Calculated properties

Ba6BiI3Se2 (C2/m, no. 12) by r2SCAN+rVV10 -> N_5d(EF) of Ba in states/(eV·Ba atom) 0.66, N_6s(EF) of Bi in states/(eV·Bi atom) 0.001, N_6p(EF) of Bi in states/(eV·Bi atom) 0.063, N_4p(EF) of Se in states/(eV·Se atom) 0.026, N_5p(EF) of I in states/(eV·I atom) 0.031
CrRh4Ga3 (R-3m) by DFT (r2SCAN) -> N_3d(EF) of Cr in states/(eV·Cr atom) 1.02, N_4d(EF) of Rh in states/(eV·Rh atom) 0.42, N_4s(EF) of Ga in states/(eV·Ga atom) 0.007, N_4p(EF) of Ga in states/(eV·Ga atom) 0.063
manganese chromium vanadium telluride (Mn2CrVTe6) (R3, no. 146) by r2SCAN+rVV10 -> N_3d(EF) of Mn in states/(eV·Mn atom) 0.11, N_3d(EF) of Cr in states/(eV·Cr atom) 0.15, N_3d(EF) of V in states/(eV·V atom) 0.83, N_5s(EF) of Te in states/(eV·Te atom) 0.013, N_5p(EF) of Te in states/(eV·Te atom) 0.28
chromium iron silicide (CrFeSi) (Cmmm, no. 65) by DFT (r2SCAN) -> N_3d(EF) of Cr in states/(eV·Cr atom) 0.53, N_3d(EF) of Fe in states/(eV·Fe atom) 0.72, N_3p(EF) of Si in states/(eV·Si atom) 0.076
RhSn3 (Cmce) by DFT (r2SCAN) -> N_4d(EF) of Rh in states/(eV·Rh atom) 0.30, N_5s(EF) of Sn in states/(eV·Sn atom) 0.059, N_5p(EF) of Sn in states/(eV·Sn atom) 0.21
yttrium iridium palladium silicide (Y2IrPdSi4) (Amm2, no. 38) by DFT (r2SCAN) -> N_4d(EF) of Y in states/(eV·Y atom) 0.45, N_5d(EF) of Ir in states/(eV·Ir atom) 0.29, N_4d(EF) of Pd in states/(eV·Pd atom) 0.15, N_3p(EF) of Si in states/(eV·Si atom) 0.21
SrAu5Ga2 intermetallic (Immm, no. 71) by DFT (r2SCAN) -> N_4d(EF) of Sr in states/(eV·Sr atom) 0.45, N_5d(EF) of Au in states/(eV·Au atom) 0.092, N_4s(EF) of Ga in states/(eV·Ga atom) 0.098, N_4p(EF) of Ga in states/(eV·Ga atom) 0.52
strontium rhodium iridium oxide (Sr2RhIrO6) (C2/m, no. 12) by DFT (r2SCAN) -> N_4d(EF) of Sr in states/(eV·Sr atom) 0.013, N_4d(EF) of Rh in states/(eV·Rh atom) 0.81, N_5d(EF) of Ir in states/(eV·Ir atom) 0.33, N_2p(EF) of O in states/(eV·O atom) 0.15
nickel gallium antimonide (Ni9Ga2Sb) (P4/mmm, no. 123) by DFT (r2SCAN) -> N_3d(EF) of Ni in states/(eV·Ni atom) 0.56, N_4s(EF) of Ga in states/(eV·Ga atom) 0.034, N_4p(EF) of Ga in states/(eV·Ga atom) 0.080, N_5s(EF) of Sb in states/(eV·Sb atom) 0.007, N_5p(EF) of Sb in states/(eV·Sb atom) 0.093
G-phase Hf6Ni16Si7 by DFT (r2SCAN) -> N_5d(EF) of Hf in states/(eV·Hf atom) 0.55, N_3d(EF) of Ni in states/(eV·Ni atom) 0.47, N_3p(EF) of Si in states/(eV·Si atom) 0.27
ScZr3 intermetallic (P63/mmc, no. 194) by DFT (r2SCAN) -> N_3d(EF) of Sc in states/(eV·Sc atom) 0.53, N_4d(EF) of Zr in states/(eV·Zr atom) 0.65
SrAg2Zn2 intermetallic (I4/mmm, no. 139) by DFT (r2SCAN) -> N_4d(EF) of Sr in states/(eV·Sr atom) 0.65, N_4d(EF) of Ag in states/(eV·Ag atom) 0.037, N_3d(EF) of Zn in states/(eV·Zn atom) 0.005